Simulation summary

Calculations on a Ga atom (bonded to 4 O; 3.37 Å from the defect) at interstitial H (charge +1; as a hydroxyl; nearest metals Ga at 2.4 Å, Zn at 2.5 Å, In at 2.7 Å, Ga at 2.8 Å and In at 3.1 Å) in amorphous InGaZnO4 with HSE06 on r2SCAN geometries (remark: such values missed their lab check; a learned potential made the glass) yield a C_Q(⁷¹Ga) of 30.1 MHz.